DFT results

SrAg₆As₂ (strontium silver arsenide) (space group P4/mmm), point defect In_Ag (site 1 of 3), 1 in 24; optB86b-vdW (remark: doubtful: it includes the strain energy of another functional's geometry); substitutional energy -0.3 eV
HfTiSSe3, sheet; r2SCAN; electron affinity 5.4 eV
Sc₆Ag₅Cu intermetallic (space group Immm), point defect Ag_Sc⁰ (next to 7 Ag, 1 Cu and 6 Sc), 24-atom cell, from the pure elements; SevenNet-0 (machine-learned potential); formation enthalpy 0.2 eV
Hf3Ge2 (space group P4/mbm), Re substituting for Ge, 1 in 12; PBEsol; electronic density of states near the Fermi level (within about 0.4 eV) 0.661 states/eV per atom
ZrS₂Br₂ (space group P-1); rVV10; bulk modulus B 24 GPa
MnNi3Se4 (space group P-43m); GAM (remark: doubtful: the average over energy may be far from the value at the Fermi level itself, and can even change the other way); electronic density of states near the Fermi level (within about 0.4 eV) 0.738 states/eV per atom
Ta₃MoW₄B₄ (tantalum molybdenum tungsten boride) (space group Amm2); r2SCAN; E_form -0.4 eV/atom
AgHgF₆ (silver mercury fluoride) (space group P-1), point defect Va_F⁰ (site 2 of 3), 32-atom cell, from the pure elements; PBEsol; formation enthalpy 1.0 eV
ZrPdAs (zirconium palladium arsenide) (space group P31m), point defect Hf_Zr, 1 in 9; r2SCAN; electronic density of states near the Fermi level (within about 0.4 eV) 0.568 states/eV per atom
K₄SrCd₃Bi₄ intermetallic (space group I-42m); PBEsol; bulk modulus B 20 GPa
HfTiAg₂ intermetallic (space group P4mm); PBEsol; volume 18 A^3/atom
Mg₄Pd₅Cu intermetallic (space group P4/mmm); r2SCAN; electronic density of states near the Fermi level (within about 0.2 eV) 0.276 states/eV per atom
AlP3 (space group R-3m), (0001) surface, 9.1 Å film; HSE12 (remark: doubtful: it includes the strain energy of another functional's geometry); surface energy per unit area 0.3 J m⁻²
In₈AsP₂Sb₅ (space group Cm); r2SCAN; volume 32 A^3/atom
TaNbS₄ (tantalum niobium sulfide) (space group I4₁md); PET-OMAD-S (machine-learned potential); highest Γ-point phonon frequency of the simulation cell 441.7 1/cm
HfTa4C4 (space group I4/m); PET-OMAD-S (machine-learned potential); shear modulus (VRH average) 135.0 GPa; VRH Young's modulus 340.9 GPa; elastic stiffness coefficient c11 445.4 GPa; elastic stiffness coefficient c12 127.9 GPa; elastic stiffness coefficient c13 111.4 GPa; elastic stiffness coefficient c33 571.7 GPa
Rh2CoAl4 (space group P4/mmm), Ni substituting for Rh (site 1 of 2), 1 in 8; PBEsol; substitutional energy 0.8 eV
In3Al2Sb5 (space group Imm2), (100) surface, 6.8 Å film; PBEsol; electron affinity 4.7 eV
Ba₂TiNbO₆ (barium titanium niobium oxide) (space group P4/mmm); r2SCAN; electronic density of states near the Fermi level (within about 0.4 eV) 0.224 states/eV per atom
In₂GaAs₂Sb (space group I-4m2), (100) surface, 4.3 Å film; GW (G0W0 from r²SCAN); calculated bandgap 2.0 eV
Ba3SrIn4P4 (space group I4mm); r2SCAN; volume 32 A^3/atom
gamma2-Mn₅Al₈ (space group R3m); GAM (remark: doubtful: it includes the strain energy of another functional's geometry); E_form -0.1 eV/atom; vs experiment: formation enthalpy -40.8 kcal/mol (298 K)
InAl₅SbAs₅ (space group Pmm2); r2SCAN; a-axis lattice constant 4.111 Å; unit-cell parameter b 4.124 Å; lattice parameter c 17.49 Å; ρ 4.178 g cm⁻³; avg. NN distance r_NN 2.500 Å; mean In–neighbor distance (4 nearest neighbors) 2.685 Å
delafossite cuprous ferrite; AM05; electronic density of states near the Fermi level (within about 0.4 eV) 0.835 states/eV per atom; spin polarisation in the vicinity of the Fermi level -19.79 %; largest atomic spin magnetic moment 3.658 Bohr magnetons; vs experiment: ordered moment 4.4 μB (delafosite, for Fe)
Ta₂Nb₅Co₆ intermetallic (space group R-3m), (10-11) surface, 12.6 Å film; MACE-MPA-0 (machine-learned potential); surface energy per unit area 2.5 J m⁻²
bismuth ferrite (space group R-3), point defect Sn_Bi, 1 in 8; vdW-DF-cx; total magnetization of the cell 1 Bohr magnetons; largest atomic spin magnetic moment 3.740 Bohr magnetons
Cs₂PbZn₂S₄ (cesium lead zinc sulfide) (space group C2/m), point defect Sb_S (3-fold site), 1 in 12; r2SCAN; total magnetization of the cell 1 Bohr magnetons; largest atomic spin magnetic moment 0.164 Bohr magnetons
Mn₂Zr₃S₈ (manganese zirconium sulfide) (space group C2/m); PET-OMat-S (machine-learned potential); bulk modulus B 53 GPa
MnFe2Al (space group I4/mmm), Cd substituting for Mn, 1 in 8; N12 (remark: doubtful: it includes the strain energy of another functional's geometry); substitutional energy 2.6 eV
Hf₂Ta₂C₃ (hafnium tantalum carbide) (space group P-1), point defect Cᵢ⁰, 35-atom cell, from the pure elements; rev-vdW-DF2 (remark: doubtful: it includes the strain energy of another functional's geometry); formation enthalpy -1.2 eV
Ba₂InTe₄ (barium indium telluride) (space group P2₁/m), point defect Te_In⁰, 28-atom cell, from the pure elements; BEEF-vdW (remark: doubtful: it includes the strain energy of another functional's geometry); formation enthalpy 1.9 eV
L12 Fe₃Ge, point defect Ru_Ge, 1 in 8; r2SCAN (remark: doubtful: the k-mesh, or the interpolation on it, may be too coarse); a-axis lattice constant 3.662 Å; average bond length at the dopant site (12 nearest neighbors) 2.620 Å; relative variation of the volume per atom -0.355 %